According to r2SCAN, Nb on Hf's site near the interface of amorphous HfO2 on amorphous SiO2 (0.2 Å into the amorphous HfO2 from interface 2, at a site bonded to 7 O) (remark: one site in one model; one charge is only metastable; the glass itself may hold the carrier; includes a wider rearrangement of the stack; not converged with the cell's size; the same calculation in HSE06 missed its lab check) has a transition level above valence band of amorphous HfO2 (-3/-4) of 4.64 eV.